DFT results

r2SCAN run on Co-Pd-Ni compound CoPd2Ni (space group R3m, #160), (11-20) surface, thickness t = 6.6 Å finished: magnetic moment = 0.90 μB per atom
HSE06 run on Ag3TeSe3Cl (space group R3m) finished: cell length a = 8.172 Å, unit-cell parameter c = 11.95 Å, mass per unit volume = 5.217 g/cc, mean nearest-neighbour (NN) spacing = 2.578 Å, average bond length from Cl to its 3 closest atoms = 2.646 Å